{"formula": "kotulskite (palladium monotelluride)", "sg": "#194", "xc": "PBEsol+SOC", "phonon energy ħω below which 50% of the resistivity ρ(77 K) arises [meV]": 9.0}
{"formula": "Tl2Ba", "sg": "#194", "xc": "r²SCAN", "phonon energy ħω below which 50% of the resistivity ρ(77 K) arises [meV]": 7.8}
{"formula": "TlPd5P", "sg": "#123", "xc": "PBEsol+SOC", "phonon energy ħω below which 50% of the resistivity ρ(77 K) arises [meV]": 10}
{"formula": "NbTi7N8", "sg": "#225", "xc": "r²SCAN", "phonon energy ħω below which 50% of the resistivity ρ(77 K) arises [meV]": 20}
{"formula": "LaYMg2Ag4", "sg": "R-3m", "xc": "r²SCAN", "phonon energy ħω below which 50% of the resistivity ρ(77 K) arises [meV]": 5.6}
{"formula": "C15 CaPt2", "sg": "Fd-3m", "xc": "PBEsol+SOC", "phonon energy ħω below which 50% of the resistivity ρ(77 K) arises [meV]": 10}
{"formula": "Pd4Au3In", "sg": "I4/mmm", "xc": "r²SCAN", "phonon energy ħω below which 50% of the resistivity ρ(77 K) arises [meV]": 10}
{"formula": "NiLuSi2", "sg": "#63", "xc": "r²SCAN", "phonon energy ħω below which 50% of the resistivity ρ(77 K) arises [meV]": 12}